DFT results

- Ta2CoP in P2_1/m: r2SCAN meta-GGA 11 component of the elastic stiffness tensor in Voigt notation 453 GPa, 12 component of the elastic stiffness tensor in Voigt notation 177 GPa, 13 component of the elastic stiffness tensor in Voigt notation 155 GPa, 22 component of the elastic stiffness tensor in Voigt notation 395 GPa, 23 component of the elastic stiffness tensor in Voigt notation 190 GPa, 33 component of the elastic stiffness tensor in Voigt notation 372 GPa